r²SCAN predicts that a complex of a substitutional In atom and H at an interstitial site (In_Si–H_i) in diamond cubic Si (charge 0, C1 but nearly Cs symmetry, local vibrational mode: the 2nd highest of 2) (remark: less sure, as it changed much in a smaller cell) has a wave number within the harmonic approximation of 673 cm^-1 and a harmonic frequency with one ²⁸Si atom 1.49 Å from the defect's H replaced by ³⁰Si of 670 cm^-1.
r²SCAN with a full core hole predicts that a hydroxyl's O at interstitial H (charge +1) in amorphous oxide with a metal composition of In:Ga:Zn = 1:1:4 (remark: such values missed their lab check; a learned potential made the glass; some sites include a lasting rearrangement of the glass) has a spread (1 s.d.) of the shift in the centre of gravity of the O K-edge absorption among 15 sites of 0.26 eV, a site-averaged oxygen K-edge X-ray absorption centroid shift (3 sites bonded to 1 gallium and 2 zinc atoms, each referenced to the same atom without the defect) of 0.99 eV, a site-averaged oxygen K-edge X-ray absorption centroid shift (4 sites bonded to 1 indium and 2 zinc atoms, each referenced to the same atom without the defect) of 1.09 eV and a shift of the centroid of the O K-edge absorption (relative to the same atom without the defect, mean over the 3 sites where it's bonded to 3 Zn) of 0.75 eV.
HSE predicts that a substitutional nitrogen impurity (N_O) in amorphous In-Ga-Zn-O of composition In:Ga:Zn = 2:1:2 (site: O, original coordination: 2 Zn (2.03, 2.08 Å) + 2 In (2.11, 2.25 Å), Fermi level: CBM, reference states: ½N2 and ½O2) (remark: a learned potential made the glass; not checked against measurements, and a related check on crystals missed; one site in one model) has an E_form, charge state +1 of 5.29 eV and an E_form, charge state -1 of 3.91 eV.
ωB97M-V//ωB97X-D3(BJ) predicts that the gas-phase reaction PtBr(CO)⁻ → Pt(CO)⁻ + Br (remark: not checked against measurements; unsure, as CCSD(T) disagrees; includes a large, rough spin-orbit shift) has a ΔE_diss(0 K) of 5.11 eV.